DFT results

With DFT (r2SCAN), we obtain for Ca$_{2}$Ge$_{3}$O$_{8}$ (C2/m) a ΔH$_{f}$ of -2.36 eV/atom.